compound  system  theory  remark  result
Si2Cl6 on α-cristobalite SiO2(101) with 2.4 trimethylsiloxy and 2.4 OH groups per nm²  adsorbed without dissociation, 0.61/nm²  r²SCAN+rVV10  not checked against measurements; distant slab atoms move, so it may depend on the cell's size; one of several forms of this termination  adsorption energy (negative if bound) -0.50 eV
WO2Cl2 on the hydroxylated (0001) face of alpha-phase Al2O3 bearing 15.3 bridging OH nm⁻²  adsorbed without dissociation, 0.73/nm²  RPBE-D3//r²SCAN+rVV10  not checked against measurements; a bond of the surface opens  adsorption energy (negative if bound) -1.10 eV
SiH4 adsorbed on bare β-Si3N4(0001)  coverage 0.67 per nm², intact  RPBE-D3//r²SCAN+rVV10  not checked against measurements; the surface is metastable, as it has a lower form; at best metastable, as a reacted form is lower in r2SCAN+rVV10  adsorption energy (negative if bound) -0.84 eV
Mo(CO)6 on a Si(100)-(2×1) slab whose dimer atoms each carry one Cl  adsorbed without dissociation, 0.85/nm²  HSE06-D3//r²SCAN+rVV10  not checked against measurements  adsorption energy (negative if bound) -0.38 eV
SiMe3Cl adsorbed on aminated monoclinic HfO2(001), with 3.8 bridging NH2 and 3.8 bridging OH per nm²  coverage 0.95 per nm², intact  HSE06-D3//r²SCAN+rVV10  not checked against measurements; the surface is metastable, as it has a lower form; at best metastable, as a reacted form is lower in r2SCAN+rVV10  adsorption energy (negative if bound) -0.66 eV
CH3 adsorbed on Mo(110) with an C precoverage of 12.5 nm⁻²  slab cell with a surface area of 1.12 nm²  RPBE//rev-vdW-DF2  the same calculation in rev-vdW-DF2 missed its lab check on clean surfaces; the surface itself rearranges; the layer rearranges into a lower form than its reference; an adsorbed state may be short-lived; may include a further rebuilding of the surface  adsorption energy E_ads (negative = bound) -2.32 eV; shift in adsorption energy vs. the clean surface (positive if weaker) -0.27 eV
EtSH adsorbed on bare Ru(0001)  coverage 0.99 per nm², intact  vdW-DF2  the same calculation in r2SCAN+rVV10 missed its lab check; at best metastable, as a reacted form is lower in r2SCAN+rVV10  adsorption energy (negative if bound) -0.93 eV
Al/Co-terminated CoAl(110) with adsorbed Al(CH3)F2  -  r²SCAN+rVV10//rev-vdW-DF2  the same calculation in rev-vdW-DF2 missed its lab check; some starts fell apart, so it may be short-lived; the slab's lower magnetic state isn't used  adsorption energy E_ads (negative = bound) -1.86 eV; E_form using solid Al and CH4, HF and H2 gases as references -3.89 eV
Hhfac adsorbed on Rh(111)  Hhfac: hexafluoroacetylacetone (enol)  RPBE//rev-vdW-DF2  the same calculation in rev-vdW-DF2 missed its lab check  adsorption energy E_ads (negative = bound) 0.16 eV; formation energy ΔEf with respect to gaseous H2O, CH4, HF and H2 11.49 eV
SiCl4 adsorbed on the NiSi (010) facet terminated by nickel and silicon (b axis shortest, c axis longest)  -  optB88-vdW//rev-vdW-DF2  the same calculation in rev-vdW-DF2 missed its lab check  adsorption energy E_ads (negative = bound) -0.50 eV; formation energy relative to HCl(g), SiH4(g) and H2(g) -3.76 eV
atomic O adsorbed on bare C54-TiSi2(001)  adsorbate surface density 0.64 × 10¹⁸ m⁻²  r²SCAN+rVV10  not checked against measurements; the thin slab distorts; the surface is metastable, as it has a lower form  adsorption energy (negative if bound) -6.91 eV; adsorption energy with respect to 1/2 O2(g) -4.07 eV